DFT results

We ran PBEsol on HSE06 geometries on a Ru_i center in α-Al2O3 (charge +3, spin 1/2, about C1 symmetry, nucleus: Al with 6 O at 1.85 to 1.99 Å, 3.37 Å from the atom with the most spin, the higher in isotropic coupling's size of 2 such) (remark: the sign means little, as η is near 1) and found that its quadrupole coupling eQVzz/h of ²⁷Al is 1.27 MHz.
When B on Al's site next to a vacancy of N in wurtzite AlN (P63mc) (charge 0, spin 1/2, about Cs symmetry, nucleus: Al with 4 N at 1.88 to 1.91 Å, 2.87 Å from the atom with the most spin, mean of 2 alike, the lower in isotropic coupling's size of 2 such) is calculated with PBEsol on HSE06 geometries, the quadrupole coupling eQVzz/h of ²⁷Al is 2.28 MHz and the net spin on the atom (in its Voronoi cell) is 0.016 electrons.